Simulation summary

carbon at the Σ13 (431) symmetric tilt boundary about the [1̄11] axis in fcc copper (with 1.02 solute atoms per square nanometre) was studied in DFT (r2SCAN) (remark: this method missed its lab check), where its strongest-binding-site segregation energy, relative to the most stable site in bulk Cu (negative if bound) equals -0.85 eV.